First-principles data

According to r2SCAN, KGa<sub>2</sub>Mo<sub>6</sub>N<sub>9</sub> (potassium gallium molybdenum nitride) (P-6m2, no. 187) has a V/N of 10 Å3/atom.